According to RPBE on r2SCAN geometries, the recoil ejection of Cl from the surface of H-passivated Si(100)-2×1 (one H on every dimer atom) after an uptake of 3.4 HCl/nm² (outward normal impulse on an outermost chlorine atom bound to 1 surface silicon atom, 1.18 nm² simulation cell at 0 K) (remark: the same calculation in r2SCAN missed its lab check on differences between elements' cohesive energies) has an unrelaxed removal energy of neutral Cl (all atoms fixed) of 4.19 eV.